DFT results

[r2SCAN+rVV10] a free-standing (101) film of 6 cation layers cut from polar orthorhombic (Pca21) ZrO2, polar axis c, bare (remark: not checked against measurements; it may have no barrier to the lower form; only metastable): mean Bader charge of the cations in cation layer 1 from the face the polarization points toward = 2.59 e, mean Bader charge of the cations in cation layer 2 from the face the polarization points toward = 2.66 e, mean Bader charge of the cations in cation layer 3 from the face the polarization points toward = 2.68 e, mean Bader charge of the cations in cation layer 4 from the face the polarization points toward = 2.69 e, mean Bader charge of the cations in cation layer 5 from the face the polarization points toward = 2.67 e, mean Bader charge of the cations in cation layer 6 from the face the polarization points toward = 2.60 e